Calculated properties

* a free-standing (0001) film of 7 cation layers cut from wurtzite (P63mc) GaN, 2×2 cell, with 3 × (OH⁻ added on the positive face and H⁺ added on the negative face), doped with 1 In for Ga per 35 Å² cell, dopants in the outermost cation layer at the polarization's positive face: LDA on r2SCAN+rVV10 geometries (remark: the same calculation in r2SCAN+rVV10 missed its lab check) segregation energy of In from the film's middle, negative if favorable -1.250 eV per In
* m-Hf0.5Zr0.5O2 (001) slab in vacuum (P21/c, 6 cation layers), Hf/Zr alternating planes, 2×1 cell, bare surfaces, 2 In_Hf and 1 V_O per 53 Å² cell, dopants in the surface cation layer of the face whose vacuum level was lower before doping: r2SCAN on r2SCAN+rVV10 geometries (remark: the same calculation in r2SCAN+rVV10 missed its lab check) segregation energy of In from the film's middle, negative if favorable -0.826 eV per In